Simulation summary

## Ga2 Y5 (space group C2/c)
r2SCAN results
Curie point: 206 K
MFA critical temperature Tc: 319 K
Curie–Weiss θ: 313 K

## Co5 Pt1 (space group P4/mmm)
r²SCAN + SOC results
MAE per unit volume: -0.65 MJ/m³
E_MCA: -0.057 meV per magnetic atom

## Eu(BH4)2 (space group Pbcn)
r²SCAN+U results
Curie point: 6.2 K
MFA critical temperature Tc: 8.1 K
Curie–Weiss θ: 8.1 K
spin-wave bandwidth: 0.94 meV
spin wave stiffness parameter Dsw: 2.7 meV Å²
exchange stiffness: 0.07 pJ/m

## Pm-3m PrMg(100) on P63mc PbI2(0001) [4H polytype]
r²SCAN+rVV10 with HSE06 band edges results
remark: this method failed a lab check: a barrier's change between two metals on one substrate; 4f levels left out
electron injection barrier: 0.03 eV

## Au1 Br1 Rb2 (space group Cmcm), recoil-free γ-ray resonance absorption by gold-197
r²SCAN+rVV10 results
Au Mössbauer ΔEQ: 2.07 mm/s
electric field gradient (EFG) Vzz at gold nuclei: 19.2 ×10²¹ V/m²
EFG asymmetry parameter η at the Au site: 0.29

## Bi1 Ga1 Ni2 Ti2 (space group I4̄2d)
r2SCAN results
hole-polaron mass m_pol: 1.4 m₀

## orthorhombic FeSe₂, Se vacancy
HSE06 results
(1-/2-) double acceptor level above the valence band: 1.25 eV
(1-/2-) double acceptor level below the conduction band: 0.34 eV

## MgCdO2 (space group Cm)
r2SCAN results
root mean square displacement (RMSD) of O along the crystallographic a axis at 298 K: 0.094 Å
rms displacement u_rms of O along [010] at T = 298 K: 0.093 Å
r.m.s. amplitude of thermal vibration of O along the c-axis at T = 298 K: 0.092 Å

## Ca1 Ga2 Pt2 Zr1 (space group P3̄m1)
r2SCAN results
electric field gradient (EFG) Vzz at platinum nuclei: 34.9 ×10²¹ V/m²
EFG asymmetry parameter η at the Pt site: 0.00

## Mn (space group Cmcm)
r2SCAN results
Curie–Weiss θ: -2070 K

## Ca2 Cu3 Ir1 Sn4 (space group P4̄m2)
r2SCAN results
absolute value of eQV_zz/h at the iridium nucleus: 124 MHz
highest nuclear quadrupole resonance frequency of iridium: 62.2 MHz

## Hf3 N2 O3 (space group Cm), N-on-O antisite, 2a site, fractional coordinates 0.11, 0, 0.18, growth limit where the defect forms most readily
r²SCAN with HSE06 band edges results
remark: further charges may be stable
formation energy ΔEf with the Fermi level at the center of the bandgap: 0.00 eV